DFT results

An O atom (bonded to 1 In, 1 Ga and 2 Zn; 3.46 Å from the defect) at an O vacancy (charge +2; the missing O was bonded to 3 In and 1 Zn; nearest metals In at 2.2 Å, In at 2.6 Å, Zn at 2.7 Å, In at 2.7 Å and In at 3.3 Å) in amorphous indium gallium zinc oxide with an atomic ratio of In:Ga:Zn = 2:1:1 was studied in DFT-r2SCAN (remark: not checked against measurements; a learned potential made the glass; includes a lasting rearrangement of the glass; without the cell's charged background, about 0.2 eV higher per unit of positive charge; with the core hole its sign may differ), where its initial-state O 1s core-level binding energy shift relative to the O average in the defect-free film equals -0.17 eV and its change in the atom's initial-state O 1s binding energy on introducing the defect equals -0.07 eV. An O atom (in C5H7O2; bonded to C; accepting 2 H bonds from O) of reacted acetylacetone (enol) (split into C5H7O2 (on Hf) and H (on O)) on hydroxylated m-HfO$_{2}$(001) at a bridging OH coverage of 7.6 nm⁻² (surface coverage 0.95 nm⁻²) was studied in r2SCAN ΔSCF on r2SCAN+rVV10 geometries (remark: its lab check passed, but had no case like this; other products may be lower), where its binding energy E$_{b}$ of the oxygen 1s level with respect to the vacuum level of the surface without adsorbates (calibrated to one measured line) equals 536.18 eV, its ΔE$_{B}$(O 1s) relative to the substrate line equals 0.88 eV, its O 1s CLS in the initial-state approximation, relative to the substrate peak equals 0.07 eV and its final-state relaxation term in BE(O 1s) − BE(substrate O 1s) equals 0.81 eV. The point defect Pd$_{\mathrm{C}}$ in carbon (C) (space group Fd$\bar{3}$m, no. 227) (charge state +2) was studied in DFT-HSE06 (remark: from a small supercell, whose images affect the defect strongly), where its Pd self-force constant (same in all directions) equals 39.4 eV/Å². A surface Ir atom (bonded to 9 Ir, and to N of the adsorbate; 0.2 Å above the adsorbate-free surface's top heavy atom; one of 3 alike) beside intact adsorbed HfCp(NMe2)3 on bare Ir(111) slab (surface coverage 0.98 nm⁻²) was studied in r2SCAN on r2SCAN+rVV10 geometries, where its Bader charge on Ir in the ground state equals -0.01 e and its Bader charge of Ir with the core hole (hole charge included) equals -0.15 e. Within ωB97M-V/SMD//B3LYP-D4, the aqueous cleavage of the Si-O bond of Si(OH)2F-OSi(OH)3 (a cluster model of SiO2) by H2SO4 (3 further explicit waters, etchant at 1 mol/L, its parts already together, associative path) (remark: this method missed its lab check) is found to have a ΔG of the reactant complex vs. separated reactants (25 °C) of 7.5 kJ mol⁻¹, a Gibbs free energy at 25 °C of adduct intermediate Int1 referenced to the infinitely separated reactants of 48.0 kJ mol⁻¹, a Gibbs energy ΔG of transition state 2 (transfer of hydrogen) relative to the infinitely separated reactants at 25 °C of 71.2 kJ mol⁻¹, a Gibbs free energy change from the separated reactants to the second intermediate, an adduct, at 25 °C of 68.7 kJ mol⁻¹, a Gibbs free energy of TS3 (Si-O bond cleavage) relative to the separated reactants at 25 °C of 68.7 kJ mol⁻¹ and a Gibbs free energy of the product complex relative to the separated reactants at 25 °C of 41.7 kJ mol⁻¹. subsurface H interstitial at the Si-terminated (112) surface of tetragonal MoSi$_{2}$ (weakest-bound of 8 H_ads per cell (9.7 nm⁻²) taken to its lowest-energy site with depth between 2.15 and 4.3 Å, the rest remaining H_ads) was studied in rev-vdW-DF2 (remark: this method missed its lab check on pure metals), where its relative energy vs. surface H equals 1.19 eV. Helium interstitial at the I$_{2}$ intrinsic stacking fault on the (0001) plane in rhenium (Re) (space group P6$_{3}$/mmc, no. 194) was studied in DFT-r2SCAN (remark: not checked against measurements), where its segregation energy at the lowest-energy site in the fault (negative = bound) equals 0.050 eV and its segregation energy at the lowest-energy site near the fault (negative = bound) equals 0.017 eV. Within rev-vdW-DF2, dissociation of adsorbed Al(C$_{2}$H$_{5}$)F into adsorbed Al(C$_{2}$H$_{5}$) and an adsorbed F atom on Al-terminated γ-TiAl(110) is found to have a d$_{TS}$(Al-F), breaking bond of 3.68 Å, a magnitude of the TS imaginary frequency with the slab atoms held fixed of 45 1/cm and a ZPVE correction to the forward barrier height of -0.01 eV. Within DFT-HSE06, O interstitial near the amorphous SiO$_{2}$/amorphous InGaZnO$_{4}$ interface (depth 6.2 Å in a-InGaZnO$_{4}$ from interface 2, coordination: 1 In + 1 O + 1 Zn (q = +2), 2 Ga + 1 In + 1 Zn (q = -2)) (remark: one site in one model; the glass itself may hold the carrier; includes a wider rearrangement of the stack; the defect moves or rebonds away from this site; not converged with the cell's size; its depth differs with its charge; this method missed its lab check; includes rebonding) is found to have a ΔQ = (Σ m$_{i}$ ΔR_i²)^½ between charge states 0 and -2 of 24.0 amu^½ Å. vacancy-compensated Ga-doped Pca2₁ ZrO$_{2}$, Ga on 6.25% of cation sites and vacancies on 1.56% of O sites (coherently strained (001) film, +3% biaxial, disorder represented by one Zr$_{30}$Ga$_{2}$O$_{63}$ quasirandom cell, single ferroelectric domain, 1-axis long, 3-axis parallel to the fluorite-referenced polarization) was studied in r2SCAN+rVV10 (remark: the polar phase is strongly distorted), where its frozen-ion piezoelectric stress coefficient e33 equals 0.49 C/m², its ionic contribution to the piezoelectric coefficient e33 equals -2.63 C/m² and its elastic constant C33 without internal-strain relaxation equals 394 GPa. Within PBEsol ΔSCF on r2SCAN+rVV10 geometries, an O atom (bonded to H and C, and to Si of the surface) of intact adsorbed EtOH on clean CoSi$_{2}$(111) surface with Si–Co–Si trilayer termination (surface coverage 0.91 nm⁻²) (remark: not checked against measurements) is found to have a core-level O 1s binding-energy shift (relative to O bonded to H and C in gaseous EtOH, after adding the adsorbate-free surface's work function) of 0.51 eV. Nb3B4 (space group Immm) was studied in r2SCAN+rVV10//rev-vdW-DF2 (remark: not checked against measurements), where its harmonic formation enthalpy at 298 K equals -0.862 eV/atom. the 180° domain wall on (11-20) in wurtzite Al0.750Gd0.250N (the armchair inversion boundary, one random arrangement of 240 sites) was studied in r2SCAN on r2SCAN+rVV10 geometries (remark: not checked against measurements), where its domain-wall energy equals 233 mJ/m² and its average domain wall migration barrier per unit area for a one-step advance of a flat wall equals 182 mJ/m². The reaction [C2H5S]* + HfCp(NMe2)3 → NMe2* + [C2H5S]Hf(C5H5)(NMe2)2 (HfCp(NMe2)3 = (cyclopentadienyl)tris(dimethylamido)hafnium) at a full inhibitor layer of diethyl sulfide (bound by Et2S → C2H5S* + C2H5*; 2.5 per nm²) on bare Ru(0001) (1.57 nm² cell, gas at 10 Pa) was studied in transition-state theory on r2SCAN+rVV10 (remark: not checked against measurements; with estimated vibrations), where its log10 of the net rate per site in s⁻¹ at 150 °C, for this reaction in the absence of competing ones equals -31.0, its log10 of the net rate per site in s⁻¹ at 250 °C, for this reaction in the absence of competing ones equals -26.4 and its log10 of the net rate per site in s⁻¹ at 350 °C, for this reaction in the absence of competing ones equals -23.2. Within HSE06 on r2SCAN geometries, a Zn atom (neighbours O at 1.96, 2.00, 2.01 and 2.07 Å; nearest metal In at 2.95 Å; 2.26 Å from the defect) at an O vacancy holding one H (charge 0; as H on metal; the missing O was bonded to 2 In, 1 Ga and 1 Zn; nearest metals Ga at 2.1 Å, In at 2.2 Å, Zn at 2.3 Å, In at 2.3 Å and Zn at 3.3 Å) in InGaZnO$_{4}$ in the amorphous phase (remark: not checked against measurements; a learned potential made the glass; the structure isn't a minimum in HSE06; it may ionize in a larger cell; the isotropic part lacks core polarization; this form is never the stable one in HSE06) is found to have an A$_{iso}$(⁶⁷Zn) of 22.4 MHz, a smallest-magnitude principal value of the ⁶⁷Zn hyperfine tensor of 19.0 MHz, a ⁶⁷Zn hyperfine coupling A$_{yy}$ (intermediate-magnitude principal value) of 19.7 MHz and a principal value of A(⁶⁷Zn) with the largest magnitude of 28.4 MHz. Within rev-vdW-DF2, SiBrN(CH$_{3}$)$_{2}$* → N(CH$_{3}$)$_{2}$* + SiBr* on Si-terminated TaSi$_{2}$(10$\bar{1}$2) (remark: this method missed its lab check) is found to have a forward barrier E$_{a}$,fwd, referenced to the adsorbed reactant of 0.43 eV. SrTiO$_{3}$ in its perovskite form ((110) film at -1% biaxial strain, space group Imm2, pseudocubic axes a ≤ b) was studied in r2SCAN+rVV10 (remark: this method missed its lab check; functionals disagree on whether it's polar; the cell is polar, so this may be a frozen ferroelectric's response; r2SCAN+rVV10 missed a lab check of how strain shifts anatase's soft mode; omits the quantum motion that keeps real SrTiO3 non-polar), where its soft TO mode frequency for E ∥ a equals 43 1/cm, its soft-mode frequency along the b axis equals 43 1/cm, its c-axis soft-mode frequency equals 99 1/cm, its fractional soft-mode contribution to ε$_{ion}$ along a equals 0.29, its ratio of the soft-mode dielectric strength to the ionic permittivity along b equals 0.16 and its Δε$_{soft}$/ε$_{ion}$ along c equals 0.98. Within ωB97M-V//ωB97X-D3(BJ), gaseous AsCl2Br (name: bromodichloroarsine) is found to have an As 4p weight in the excess-electron MO of the relaxed anion of 70 %, a Cl 3p weight in the excess-electron MO of the relaxed anion of 18 %, a Br 4p weight in the excess-electron MO of the relaxed anion of 11 % and a r.m.s. radius of the attached electron's orbital in the geometry-optimised anion of 1.9 Å. Within ωB97M-V//ωB97X-D3(BJ), the dissociation of FeI$_{2}$(CO)$_{3}$ into FeI(CO)$_{3}$ and I in the gas phase (remark: not checked against measurements; a ground state's spin is unsure) is found to have a 0 K bond dissociation energy of 1.62 eV. O-vacancy defect in an a-In-Zn-O film composition of In:Zn = 1:2 (atomic) (mean over O[1In+3Zn] environments) was studied in DFT-r2SCAN (remark: a learned potential made the glass; not checked against measurements), where its ΔE vs the average O site for the +2 charge state equals 0.04 eV. gaseous Ge(SH)2 (name: bis(sulfanyl)germanium) was studied in ωB97M-V//ωB97X-D3(BJ), where its Ge 4p weight in the excess-electron MO of the relaxed anion equals 83 %, its S 3p weight in the excess-electron MO of the relaxed anion equals 10 % and its r.m.s. radius of the attached electron's orbital in the geometry-optimised anion equals 2.0 Å. a shorted capacitor of polar (Pca21) Hf0.5Zr0.5O2 (001) between Rh(111) electrodes (8 cation planes thick, ordered alloy, fcc Rh strained to fit the film, abrupt single-domain model, polarization counted from cubic fluorite, at the interface that the polarization points away from) was studied in r2SCAN+rVV10 (remark: not checked against measurements; the electrode is strained by up to 5.4%), where its interfacial O–Rh contact density (O in the film, Rh in the electrode) equals 12.6 per nm², its min. contact length (film O to electrode Rh) equals 2.00 Å, its mean contact distance between the film's oxygen and the electrode's rhodium atoms equals 2.10 Å, its interfacial Zr–Rh contact density (Zr in the film, Rh in the electrode) equals 11.4 per nm², its min. contact length (film Zr to electrode Rh) equals 3.01 Å and its mean contact distance between the film's zirconium and the electrode's rhodium atoms equals 3.45 Å. Within transition-state theory on r2SCAN+rVV10, the reaction Ru(tmm)(CO)3 → Ru(tmm)(CO)2* + CO (Ru(tmm)(CO)3 = tricarbonyl(trimethylenemethane)ruthenium) at a full inhibitor layer of butylamine (bound by BuNH2 → C4H11N*; 1.7 per nm²), less one molecule per cell, on a-Si$_{3}$N$_{4}$ with 4.3 NH$_{2}$/nm² and 4.3 NH/nm² (A = 1.16 nm², P = 10 Pa) (remark: not checked against measurements; a lower path may exist; an unconfirmed saddle; its edge-sharing tetrahedra may be unusually reactive; one patch of a glass that a learned potential made; other bonds change too; the slab has a lower form; the top may be a constrained point on the way into the layer; with estimated vibrations) is found to have a log10 of the net rate per site in s⁻¹ at 150 °C, for this reaction in the absence of competing ones of -11.3, a log10 of the net rate per site in s⁻¹ at 250 °C, for this reaction in the absence of competing ones of -9.2 and a log10 of the net rate per site in s⁻¹ at 350 °C, for this reaction in the absence of competing ones of -7.7. Within ωB97M(2)//PBE0-D3(BJ), the gas-phase reaction Hf(NMe2)3(NiPr2) → Hf(NHiPr)(NMe2)3 + propene (remark: not checked against measurements) is found to have an enthalpy of reaction at 298 K of 76.7 kJ mol⁻¹.